Simulation summary

According to HSE06 ΔSCF on r2SCAN+rVV10 geometries, an I atom (in H2ISi; bonded to Si) of reacted SiH2I2 (split into FH2ISi (with F from the slab, with no bond to the surface) and I (on Zn)) on wurtzite ZnO(10-10) fluorinated to 11.9 F/nm² (coverage 0.75 × 10¹⁴ cm⁻²) (remark: its lab check passed, but had no case like this; the surface is metastable, as it has a lower form; other products may be lower) has a core-level I 3d5/2 binding energy (from the vacuum level of the adsorbate-free surface, calibrated to one measured line) of 626.39 eV.

According to r2SCAN ΔSCF on r2SCAN+rVV10 geometries, an I atom (bonded to Ti of the surface; one of 4 alike) of intact adsorbed SiI4 on clean TiN(100) surface (coverage 0.86 × 10¹⁴ cm⁻²) (remark: its lab check passed, but had no case like this; partly dissociated, with a bond stretched by over 18%; at best metastable, as a reacted form is lower) has a core-level I 3d5/2 binding energy (from the Fermi level, calibrated to one measured line) of 619.06 eV.

At the HSE06 ΔSCF on r2SCAN+rVV10 geometries level, an I atom (bonded to Ti, and to Si of the surface; one of 3 alike) of intact adsorbed TiI4 on pristine p(2×2)-reconstructed Si(100) with buckled dimers (coverage 0.85 × 10¹⁴ cm⁻²) (remark: its lab check passed, but had no case like this; at best metastable, as a reacted form is lower; less sure, as electrons probably drifted into a level that the hole pulls down) shows a core-level I 3d5/2 binding energy (from the vacuum level of the adsorbate-free surface, calibrated to one measured line) of 625.15 eV.

According to HSE06 ΔSCF on r2SCAN+rVV10 geometries, an I atom (in H2ISi; bonded to Si; accepting an H bond from O) of reacted SiH2I2 (split into H2ISi (on Ge) and I (on Si)) on (OH + H)/Si₀.₅Ge₀.₅(100) (Si–OH and Ge–H on each dimer, alternate sides of the row) (coverage 0.82 × 10¹⁴ cm⁻²) (remark: its lab check passed, but had no case like this; one random arrangement of the alloy; other products may be lower) has a core-level I 3d5/2 binding energy (from the vacuum level of the adsorbate-free surface, calibrated to one measured line) of 624.74 eV.

According to r2SCAN ΔSCF on r2SCAN+rVV10 geometries, an I atom (bonded to 3 Co of the surface; one of 4 alike) of reacted SiI4 (split into Si (on Co) and 4 × I (on Co)) on uncovered (0001) face of cobalt (coverage 1.19 × 10¹⁴ cm⁻²) (remark: its lab check passed, but had no case like this; other products may be lower) has a core-level I 3d5/2 binding energy (from the Fermi level, calibrated to one measured line) of 619.48 eV.

According to PBEsol ΔSCF on r2SCAN+rVV10 geometries, an I atom (bonded to Ti) of intact adsorbed TiI4 on bare α-Al2O3(0001) (coverage 0.73 per nm²) (remark: its lab check passed, but had no case like this; partly dissociated, with a bond stretched by over 18%; at best metastable, as a reacted form is lower; less sure, as electrons probably drifted into a level that the hole pulls down) has a core-level I 3d5/2 binding energy (from the vacuum level of the adsorbate-free surface, calibrated to one measured line) of 624.12 eV.

At the HSE06 ΔSCF on r2SCAN+rVV10 geometries level, an I atom (bonded to Hf, and to 2 Hf of the surface) of intact adsorbed HfI4 on clean (-111)-oriented monoclinic HfO₂ surface (coverage 0.76 × 10¹⁴ cm⁻²) (remark: its lab check passed, but had no case like this) shows a core-level I 3d5/2 binding energy (from the vacuum level of the adsorbate-free surface, calibrated to one measured line) of 624.70 eV.

According to PBEsol ΔSCF on r2SCAN+rVV10 geometries, an I atom (bonded to Si) of intact adsorbed SiI4 on bare NiSi(010), in the setting Pnma, whose b is the shortest axis (coverage 0.89 per nm²) (remark: its lab check passed, but had no case like this; the thin slab distorts; the surface is metastable, as it has a lower form; partly dissociated, with a bond stretched by over 18%; at best metastable, as a reacted form is lower; a charge-transfer final state, so the main line may lie higher) has a core-level I 3d5/2 binding energy (from the Fermi level, calibrated to one measured line) of 619.70 eV.

According to r2SCAN ΔSCF on r2SCAN+rVV10 geometries, an I atom (bonded to Ge of the surface; one of 2 alike) of reacted SiI4 (split into I2Si (on Ge) and 2 × I (on Ge)) on bare Ge(100), with buckled dimers (p(2×2)) (coverage 0.78 per nm²) (remark: its lab check passed, but had no case like this; other products may be lower) has a core-level I 3d5/2 binding energy (from the vacuum level of the adsorbate-free surface, calibrated to one measured line) of 623.89 eV.